Computed values

triclinic C40H24S2 (P-1, #2) by r2SCAN+rVV10 -> elastic modulus c11 17.0 GPa, elastic modulus c12 9.4 GPa, elastic modulus c13 9.6 GPa, elastic modulus c22 19.9 GPa, elastic modulus c23 6.5 GPa, elastic modulus c33 26.2 GPa